{"formula": "Sn3Si2", "sg": "Imma, orthorhombic", "case": "V(Si)[0] (site 2 of 2), 30-atom cell, Sn-rich", "xc": "hybrid DFT (HSE06)", "remark": "doubtful: it includes the strain energy of another functional's geometry", "E_f [eV]": 2.78}
{"formula": "AlRhIrMg", "sg": "F-43m, cubic", "case": "V(Al)[0], 32-atom cell, from the pure elements", "xc": "mBEEF", "remark": "doubtful: it includes the strain energy of another functional's geometry", "E_f [eV]": 5.89}
{"formula": "Pt4Ti3ZrSi4", "sg": "Pm, monoclinic", "case": "Zr(Pt)[0] (site 2 of 4), 24-atom cell, from the pure elements", "xc": "DFT (PBEsol)", "E_f [eV]": 2.60}
{"formula": "Pb2CaTe3", "sg": "P-3m1, trigonal", "case": "He(i)[0], 24-atom cell, from the pure elements", "xc": "optPBE-vdW", "E_f [eV]": 0.74}
{"formula": "VNb4C2N3", "sg": "Amm2, orthorhombic", "case": "v(N)[0] (site 3 of 3), 50-atom cell, from the pure elements", "xc": "hybrid DFT (HSE06)", "remark": "doubtful: it includes the strain energy of another functional's geometry", "E_f [eV]": 2.84}
{"formula": "Ga2In3Sc3N8", "sg": "Cm, monoclinic", "case": "In(Ga)[0] (5-fold site), 48-atom cell, from the pure elements", "xc": "hybrid DFT (HSE06)", "remark": "doubtful: it includes the strain energy of another functional's geometry", "E_f [eV]": 0.50}
{"formula": "Zr3HfSb2P2", "sg": "P3m1, trigonal", "case": "V(Hf)[0], 32-atom cell, from the pure elements", "xc": "MACE-MPA-0 (machine-learned potential)", "E_f [eV]": 2.65}
{"formula": "BiPd6Ta", "sg": "P4/mmm, tetragonal", "case": "Pd(Bi)[0], 32-atom cell, from the pure elements", "xc": "r²SCAN+SOC", "remark": "doubtful: it includes the strain energy of another functional's geometry", "E_f [eV]": -0.44}
{"formula": "PtMgAs", "sg": "F-43m, cubic", "case": "As(Pt)[0], 48-atom cell, from the pure elements", "xc": "mBEEF", "remark": "doubtful: it includes the strain energy of another functional's geometry", "E_f [eV]": 1.16}
{"formula": "Ga7Cu2Y3", "sg": "R-3m, rhombohedral", "case": "V(Ga)[0] (6-fold site), 48-atom cell, from the pure elements", "xc": "optB88-vdW", "remark": "doubtful: it includes the strain energy of another functional's geometry", "E_f [eV]": 0.93}
{"formula": "Ga2Mg3GeO8", "sg": "Cm, monoclinic", "case": "Mg(Ga)[0] (site 2 of 2), 28-atom cell, from the pure elements", "xc": "DFT (r2SCAN)", "E_f [eV]": 0.30}
{"formula": "Ti3Zr3Ge2P", "sg": "P-62m, hexagonal", "case": "B(i)[0], 27-atom cell, from the pure elements", "xc": "r²SCAN+SOC", "remark": "doubtful: it includes the strain energy of another functional's geometry", "E_f [eV]": 1.12}
{"formula": "AgMo6Se8", "sg": "R-3, rhombohedral", "case": "V(Se)[0] (next to 4 Mo), 30-atom cell, from the pure elements", "xc": "PET-MAD-S 1.6 (machine-learned potential)", "E_f [eV]": 1.98}
{"formula": "Sn6GeO8", "sg": "P63mc, hexagonal", "case": "V(O)[0] (site 1 of 4), 30-atom cell, from the pure elements", "xc": "DFT (r2SCAN)", "E_f [eV]": 3.98}
{"formula": "Ti2Ba3S7", "sg": "I4/mmm, tetragonal", "case": "V(Ba)[0] (9-fold site), 24-atom cell, from the pure elements", "xc": "WC", "remark": "doubtful: it includes the strain energy of another functional's geometry", "E_f [eV]": 6.95}
{"formula": "SnGa6AgCa2", "sg": "P-4m2, tetragonal", "case": "Sn(Ca)[0], 30-atom cell, from the pure elements", "xc": "DFT (PBEsol)", "E_f [eV]": 2.36}
{"formula": "NbTi3Zr2N6", "sg": "Pm, monoclinic", "case": "V(Zr)[0] (site 2 of 2), 24-atom cell, from the pure elements", "xc": "r²SCAN+SOC", "remark": "doubtful: it includes the strain energy of another functional's geometry", "E_f [eV]": 3.01}
{"formula": "Sn4IrPt3La2", "sg": "C222, orthorhombic", "case": "V(La)[0], 30-atom cell, from the pure elements", "xc": "vdW-DF-cx", "remark": "doubtful: it includes the strain energy of another functional's geometry", "E_f [eV]": 4.41}
{"formula": "Nb2Na2Se3S", "sg": "P3m1, trigonal", "case": "V(S)[0], 32-atom cell, from the pure elements", "xc": "DFT (PBEsol)", "E_f [eV]": 4.22}
{"formula": "CoRu3Ca2Ge4", "sg": "P-4m2, tetragonal", "case": "V(Ge)[0] (next to 1 Ge and 4 Ru), 30-atom cell, from the pure elements", "xc": "DFT (r2SCAN)", "E_f [eV]": 3.40}
{"formula": "SnGaMg14", "sg": "P4/mmm, tetragonal", "case": "O(i)[0], 32-atom cell, from the pure elements", "xc": "LAK", "remark": "doubtful: it includes the strain energy of another functional's geometry", "E_f [eV]": -4.24}
{"formula": "GaFe8Hf3", "sg": "Cm, monoclinic", "case": "V(Fe)[0] (site 2 of 4), 36-atom cell, from the pure elements", "xc": "DFT (r2SCAN)", "E_f [eV]": 3.19}
{"formula": "TaAgS2", "sg": "P63/mmc", "case": "neutral Ag vacancy, 32-atom cell, from the pure elements", "xc": "hybrid DFT (HSE06)", "remark": "doubtful: it includes the strain energy of another functional's geometry", "E_f [eV]": -0.01}
{"formula": "MoNa3O3F3", "sg": "R3, rhombohedral", "case": "V(Na)[0] (site 3 of 3), 30-atom cell, from the pure elements", "xc": "DFT (r2SCAN)", "E_f [eV]": 5.98}
{"formula": "CrMo3W4C8", "sg": "Amm2, orthorhombic", "case": "V(Mo)[0] (site 2 of 3), 32-atom cell, from the pure elements", "xc": "DFT (r2SCAN)", "E_f [eV]": 6.07}
{"formula": "Al2Pd2Ti3", "sg": "R-3m, rhombohedral", "case": "V(Al)[0], 28-atom cell, from the pure elements", "xc": "DFT (r2SCAN)", "remark": "doubtful", "E_f [eV]": 3.34}
{"formula": "Pt5S5Se3Te2", "sg": "P3m1, trigonal", "case": "Pt(Se)[0] (site 2 of 3), 45-atom cell, from the pure elements", "xc": "HSE06+D3(BJ)", "remark": "doubtful: it includes the strain energy of another functional's geometry", "E_f [eV]": 1.41}
{"formula": "CoRuSrO6", "sg": "P312, trigonal", "case": "Ru(i)[0], 27-atom cell, from the pure elements", "xc": "AM05", "remark": "doubtful: it includes the strain energy of another functional's geometry", "E_f [eV]": -0.96}
{"formula": "GaIr2Mg2", "sg": "P4/mbm, tetragonal", "case": "V(Mg)[0], 40-atom cell, from the pure elements", "xc": "PET-OMAD-S (machine-learned potential)", "E_f [eV]": 2.52}
{"formula": "La4SbSe2S", "sg": "Imma, orthorhombic", "case": "V(La)[0] (next to 2 S, 1 Sb and 3 Se), 32-atom cell, from the pure elements", "xc": "hybrid DFT (HSE06)", "remark": "doubtful: it includes the strain energy of another functional's geometry", "E_f [eV]": 2.42}
{"formula": "LaAgSb2", "sg": "P4/nmm", "case": "neutral Sb vacancy (8-fold site), 32-atom cell, from the pure elements", "xc": "DFT (r2SCAN)", "E_f [eV]": 1.25}
{"formula": "AlInAsSb", "sg": "Cm, monoclinic", "case": "V(Sb)[0] (site 4 of 4), 32-atom cell, from the pure elements", "xc": "AM05", "remark": "doubtful: it includes the strain energy of another functional's geometry", "E_f [eV]": 2.17}